H interstitial in amorphous In-Zn-O (In:Zn = 5:1), simulation cell of 174 atoms, sample ID 3 | HSE06 (relaxed in HSE06) + transition-state theory with r2SCAN prefactors (remark: a learned potential made the glass; the activation energy is too high, to judge by measurements; corrected for the glass's own relaxation) | activation energy of the defect's diffusivity (charge +1, 100 to 400 °C) 1.04 eV | log10 of the diffusivity's Arrhenius prefactor in cm²/s (charge +1, 100 to 400 °C) -2.0
initially bare Cu(110), after adsorbing 5.6 Br per nm², reaction HBr(g) → Br(surface) + 1/2 H2(g), 0.72 nm² cell | RPBE//r2SCAN+rVV10 (remark: r2SCAN+rVV10 missed its lab check) | mean reaction energy (from zero up to this coverage) -1.14 eV
isolated slab with 6 metal-atom layers built from bulk ferroelectric Pca21 Hf₀.₅Zr₀.₅O₂ in the (101) orientation, polar axis: c, ordering: alternate Hf/Zr planes, positive face: F⁻ added, negative face: O → F, count on each face: 1 per 37 Å² cell | one-shot HSE06 on r2SCAN+rVV10 orbitals and geometries (remark: not checked against measurements) | surface energy (mean of both faces, relative to the crystal and free HF and H2O at 0 K) 0.93 J/m2 | energy relative to the bulk monoclinic (P21/c) phase and free HF and H2O at 0 K 422.5 meV per cation | energy of the crystal that it was cut from relative to the bulk monoclinic (P21/c) phase 66.1 meV per cation | energy change from the bare film (per pair of charges put on the faces, taking up HF and giving off H2O, negative if favorable) -3.563 eV | change in ionisation energy from the bare film (from the bulk band edge, mean of both faces) 0.44 eV
cubic Zn₄SeS₃ (P4̄3m), Sb_Se, ordered alloy, at the chemical-potential limit that minimizes the defect formation energy, μ_Sb = -0.15 eV and μ_Se = -1.7 eV referenced to the elements | r2SCAN with HSE06 band edges + a polaron self-interaction correction (remark: not checked against measurements) | formation energy with Fermi level at valence band top (charge 0) 1.56 eV
gaseous Hf(NEtMe)2, name: bis(ethylmethylamido)hafnium | ωB97M-V without VV10//ωB97X-D3(BJ) | dipole moment 1.20 D
AlN(10-10), with one NH2 on each top Al and one H on each top N, band of the antisymmetric C-H stretch of CH3 bonded to N (the higher in wavenumber of 2 such; 2 modes per cell) at the reacting site after the step N-H* + Hf(NEtMe)4 → N-Hf(NEtMe)3* + HNEtMe, 0.9 nm² cell | r2SCAN+rVV10 (remark: noisy force constants; the product may have lower forms) | Cartesian force constant between the bond's two atoms (along the bond) 29.2 eV/Å²
the gas-phase dissociative ionization e⁻ + Cu(acac)(C2H4) → Cu(acac)⁺ + C2H4 + 2 e⁻, acac: acetylacetonato | B2GP-PLYP-D3(BJ)//ωB97X-D3(BJ) (remark: not checked against measurements; the double hybrid and the other functionals disagree) | thermochemical threshold energy at 0 K 10.12 eV
Be and Hf co-doped wurtzite AlN (4.17% and 4.17% of cation sites, respectively), zero stress, single Al₄₄Be₂Hf₂N₄₈ SQS, homogeneous polarization switching via the nonpolar h-BN-like phase | r2SCAN+rVV10 (remark: not checked against measurements) | switching barrier 202.2 meV per formula unit | energy of the reversed state relative to the start, with the dopants left in place -0.4 meV per formula unit | spontaneous polarization (half the charge switched along c) 132.5 μC/cm²
a-Hf₂Si₂O₅N₂, reaction Si-N + NH3 → Si-NH2 + H-N of one molecule with one Si-N bond, for a single 1.78 Å bond selected for its low transition-state energy, attacked Si coordinated by 2 O and 2 N, leaving N by 1 Si and 3 Hf at 98°, 112° and 136° to that bond | r2SCAN+rVV10 (remark: a learned potential made the glass; the highest of 2 saddles; rough, as the saddle's unstable mode wasn't resolved; a higher saddle may lie on the way) | zero-point correction to the transition-state energy (relative to the free gas and the empty glass) 0.15 eV
amorphous HfO₂ film surface with an areal OH density of 6.7/nm², reaction O-H* + Ru(tmm)(CO)3 → O-Ru(CO)3(tmm·H)* (Ru(tmm)(CO)3 = tricarbonyl(trimethylenemethane)ruthenium) at a full inhibitor layer of (dimethylamino)trimethylsilane (bound by SiMe3(NMe2) + H* → SiC3H9* + C2H7N; 2.5 per nm²), 10 Pa gas pressure, 1.19 nm² cell | transition-state theory on ωB97M-V//r2SCAN+rVV10 (remark: not checked against measurements; from a constrained structure, not a true saddle; one patch of a glass that a learned potential made; the product can fall back, so it assumes a further step that takes 1 s; with estimated vibrations) | log10 of the net rate per site in s⁻¹, ignoring competing reactions (150 °C) -20.4 | log10 of the net rate per site in s⁻¹, ignoring competing reactions (250 °C) -17.8 | log10 of the net rate per site in s⁻¹, ignoring competing reactions (350 °C) -17.2
H₃O⁺-assisted Si–C bond cleavage by HF in the low-k organosilicate cluster model Si(OH)₃-CH₃ in aqueous solution, with 3 extra water molecules treated explicitly, 1 mol L⁻¹ preassembled etchant, via an associative pathway | ωB97M-V/SMD//B3LYP-D4 (remark: this method missed its lab check) | electronic energy of the reactant complex relative to the separated reactants -45.3 kJ/mol | electronic energy of the first transition state relative to the separated reactants (Si-F forms and 3 H transfers) -4.9 kJ/mol | electronic energy of the intermediate relative to the separated reactants (adduct) -55.2 kJ/mol | electronic energy of the second transition state relative to the separated reactants (Si-C breaks and 2 H transfers) 89.8 kJ/mol | electronic energy of the product complex relative to the separated reactants -150.4 kJ/mol
low quartz (SiO₂), As_O, charge +1, atom: Si with 3 O at 1.60 to 1.62 Å and 1 As at 2.34 Å, 2.3 Å from the defect | r²SCAN (remark: the ground state's spin is unsure) | Bader charge of Si (ground state) 2.95 e | change in the Bader charge of Si (from the perfect crystal) -0.28 e